Cl-exchanged Si(110):H (one H per top Si atom) with 9.6 H per nm² converted to Cl, 1.25 nm^2 surface supercell by r²SCAN+rVV10 (remark: from a provisional projection) => mean Cl-Si ICOHP (added Cl bonded to 1 Si) -7.23 eV, mean Cl-Si bond order ICOBI (added Cl bonded to 1 Si) 0.91
orthorhombic hafnium oxide in Pca2$_{1}$, orthorhombic, Si-on-Hf substitution ($\mathrm{Si_{Hf}}$), charge -1, spin 1/2, about C1 symmetry, nucleus: Hf with 7 O at 2.10 to 2.25 Å, 3.28 Å from the atom with the most spin by DD-PBE0 on HSE06 geometries (remark: the electron may be partly the host's own) => net spin on the atom (in its Voronoi cell) 0.008 electrons
bare a-InGaZnO$_{4}$, surface O atom (bonded to Zn and 2 In, and to Mg of the adsorbate; 1.8 Å below the adsorbate-free surface's top heavy atom) beside reacted MgCp2 (split into C5H5Mg (on O and Zn) and C5H5 (on In)), coverage = 0.86/nm2 by HSE06 ΔSCF on r²SCAN+rVV10 geometries (remark: its lab check passed, but had no case like this; one small patch, and a learned potential made the glass; other products may be lower) => core-level O 1s binding energy (from the vacuum level of the adsorbate-free surface, calibrated to one measured line) 535.81 eV, core-level O 1s binding-energy shift (relative to the substrate's own line) -0.23 eV
the reaction TiF3* → TiF2* + F* on Al-terminated Al3Ti(110) by harmonic transition-state theory on optB88-vdW//rev-vdW-DF2 (remark: the same calculation in rev-vdW-DF2 missed its lab check on barriers) => log10 of the forward rate constant in s⁻¹ (200 °C) 6.2, log10 of the forward rate constant in s⁻¹ (300 °C) 7.4, log10 of the forward rate constant in s⁻¹ (400 °C) 8.3, log10 of the backward rate constant in s⁻¹ (300 °C, per site at unit coverages) 10.9
scission of the Si-N bond of Si(OH)$_{3}$-NH$_{2}$ (a Si3N4 model cluster) by OH⁻ in aqueous solution, no further explicit waters, etchant at 1 mol/L, associative path by DLPNO-CCSD(T)/CBS//B3LYP-D4 plus ωB97M-V/SMD solvation (remark: this method missed its lab check; with so few waters the separated reactants lie too high, so the etchant seems too reactive) => Gibbs energy of the reactant complex relative to the separated reactants (25 °C) -46.1 kJ/mol, Gibbs energy of the first transition state relative to the separated reactants (Si-O forms, 25 °C) 44.7 kJ/mol, Gibbs energy of the intermediate relative to the separated reactants (adduct, 25 °C) -18.0 kJ/mol, Gibbs energy of the product complex relative to the separated reactants (25 °C) -83.8 kJ/mol
second intermediate in the aqueous cleavage of the Si-O bond of Si(OH)F2-OSiH3 (a cluster model of SiO2) by H2O2 (keeping its O-O bond), 3 further explicit waters, etchant at 1 mol/L, associative path; at this point: adduct by ωB97M-V/SMD//B3LYP-D4 => Si-O Wiberg bond order (bond to the leaving group) 0.41, intrinsic atomic orbital charge on the central Si 1.97 e, intrinsic atomic orbital charge on the leaving O -0.85 e
neutral Kr atom interacting with a neutral Sn atom in vacuum, lowest state found, E(AB) − E(A) − E(B) by scalar-relativistic PBE0 (remark: not checked against measurements) => interaction energy (0.3 Å apart) 10658.4 eV, interaction energy (0.35 Å apart) 7266.7 eV, interaction energy (0.4 Å apart) 5113.4 eV, interaction energy (0.45 Å apart) 3604.3 eV, interaction energy (0.5 Å apart) 2621.3 eV, interaction energy (0.6 Å apart) 1499.6 eV
second intermediate in the aqueous cleavage of the Si-O bond of Si(OH)2F-OSiH3 (a cluster model of SiO2) by NH2OH (by its O), 3 further explicit waters, etchant at 1 mol/L, associative path; at this point: adduct by B3LYP-D4/C-PCM => Si-O distance (bond to the leaving group) 1.873 Å
gaseous Hf(OSiH2OSiH2OH)(CH3O)(MeCp)2 by ωB97X-D3(BJ) => dipole moment 5.14 D
the gas-phase reaction Si(CH3)3(N(CH3)2) + SiH3NHSiH3 → Si(CH3)3(N(SiH3)2) + HN(CH3)2, second reactant: a molecular model of an imide bridge; surface modeled: silicon nitride by PBE0-D3(BJ)//ωB97X-D3(BJ) (remark: not checked against measurements) => activation enthalpy at 298 K (from separated reactants, singlet path) 94.6 kJ/mol
anatase TiO$_{2}$ supercell of 8 formula units with 1 Sc and 1 P substituting for Ti, minimum-energy configuration among those tried, stress σ = 0, SG Cm, ideal anatase axes a ≤ b by DFT (LDA) (remark: the same calculation in r2SCAN+rVV10 missed its lab check) => soft-mode frequency along a 254 cm-1, soft-mode frequency along b 301 cm-1, soft-mode frequency along c 246 cm-1, soft-mode share of the ionic permittivity along a 0.25, soft-mode share of the ionic permittivity along b 0.22, soft-mode share of the ionic permittivity along c 0.13
Σ33 (441)[1-10] symmetric tilt grain boundary in fcc Au by r²SCAN + Landauer transport (remark: this method missed its lab check) => specific resistance 0.186 fΩ m², mean electron reflection probability 14.2 %, Landauer conductance per area 0.7675 ×10¹⁵ S/m²
GeP3 in R-3m, r2SCAN structure by LAK => mean Fermi velocity 8.54 ×10⁵ m/s
HfO$_{2}$ in the polar orthorhombic Pca2_1 structure with Y replacing 6.25% and Sc replacing 6.25% of the cations, charge-balanced by vacancies on 3.12% of the O sites, fully relaxed, one Hf$_{28}$Y$_{2}$Sc$_{2}$O$_{62}$ SQS, uniform shift-across (SA) switching path through Pbcm, O passing through the cation planes by HSE06 on r²SCAN+rVV10 geometries (remark: not checked against measurements) => switching barrier 193.1 meV per formula unit
the reaction AlF* → Al* + F* on Rh(111) by RPBE//rev-vdW-DF2 => activation barrier from the adsorbed reactant 2.46 eV, energy of the transition state relative to the gas-phase reactant -0.32 eV
H in an interstitial site at the commensurate RuAl(110)/TiN(111) interface with Ti termination on the TiN side, one solute atom per 1.64 nm², with TiN strained 1.7% and -1.2% to fit a 13:21 surface-cell match at 11.3° rotation by DFT-PBEsol (remark: not checked against measurements; an idealized interface, with no sites tried inside the TiN) => segregation energy from an interstitial site in bulk RuAl (negative if bound) (most stable site) -0.64 eV
neutral Ni atom interacting with a neutral Te atom in vacuum, lowest state found, E(AB) − E(A) − E(B) by scalar-relativistic LDA (remark: not checked against measurements) => interaction energy (0.7 Å apart) 665.0 eV, interaction energy (0.8 Å apart) 406.0 eV, interaction energy (0.9 Å apart) 251.1 eV, interaction energy (1 Å apart) 152.7 eV, interaction energy (1.1 Å apart) 92.87 eV, interaction energy (1.2 Å apart) 57.29 eV
anatase TiO$_{2}$ co-doped with 1 Al substituting for Ti and 1 interstitial H per 16 formula units, relaxed to zero stress, lowest-energy configuration sampled, SG P1, axes as in ideal anatase, a ≤ b by r²SCAN+rVV10 (remark: not checked against measurements; includes local shifts around the defects) => mean polar displacement of Ti along a 0.009 Å, mean polar displacement of Ti along b 0.009 Å, mean polar displacement of Ti along c 0.018 Å, ionic polarization from formal charges 2.7 μC/cm²
reaction HF + [B(OH)$_{4}$]⁻ → H$_{2}$O + [BF(OH)$_{3}$]⁻ in aqueous solution, 1 M undissociated species in pure water, implicit solvent only by ωB97M-V/C-PCM//B3LYP-D4 (remark: ωB97M-V favors borates' fluorination far too much, to judge by measurements) => Gibbs energy of reaction at 25 °C -60.0 kJ/mol
Ti(CH3CH(CH3)O)4 adsorbed on Si-terminated C54-TiSi2(111) by rev-vdW-DF2 (remark: this method missed its lab check) => adsorption energy (negative if bound) -1.83 eV, formation energy (against Ti(s), CH4(g), H2O(g) and H2(g)) 2.41 eV
amorphous TiO$_{2}$ surface with an OH density of 4.1 nm⁻², bis(dimethylamino)dimethylsilane adsorbed, simulation cell cross-section 1.46 nm² by optB88-vdW//r²SCAN+rVV10 (remark: not checked against measurements; one patch of a glass that a learned potential made) => molecular adsorption energy (negative if bound) -1.41 eV
gallium nitride in P6$_{3}$mc, hexagonal, ordered Al-for-Ga substitution (1 per 4 Ga sites), WZ structure, P3m1 Ga$_{3}$AlN$_{4}$ cell, charge state q = 0, Al substituted on whole (0001) planes, tension ∥ [0001], other σ$_{ij}$ = 0 by DFT-r2SCAN => volume change (at 14% tensile strain) 11.2 %, volume change (at 14.5% tensile strain) 11.7 %, volume change (at 15% tensile strain) 12.2 %, volume change (at 15.6% tensile strain) 13.0 %, volume change (at 16.2% tensile strain) 13.7 %, volume change (at 17.5% tensile strain) 15.3 %
aqueous [Ru(C$_{3}$H$_{4}$N$_{2}$)$_{2}$(H$_{2}$O)$_{4}$]³⁺ ion, octahedral, doublet, ligand bound by 2 ring N, protonated at ring N ×2; ligand, in any protonation state: pyrazole by ωB97M-V/SMD//B3LYP-D4 with no outer waters => Wiberg bond order from Ru to the ligand's ring N 0.56, lowest Wiberg bond order from Ru to water 0.32, highest Wiberg bond order from Ru to water 0.33
beta-silicon nitride in P6$_{3}$/m, hexagonal, vacancy–P defect pair ($\mathrm{V_{N}}$–$\mathrm{P_{Si}}$), charge -1, spin 1/2, on the N site with 3 Si at a mean 1.74 Å, about C1 symmetry, nucleus: Si with 3 N at 1.80 to 1.81 Å, 2.69 Å from the atom with the most spin by DFT-HSE06 (remark: this charge is never the stable one; the isotropic part lacks core polarization) => principal ²⁹Si hyperfine value (smallest in size) -402 MHz, principal ²⁹Si hyperfine value (middle in size) -406 MHz, principal ²⁹Si hyperfine value (largest in size) -466 MHz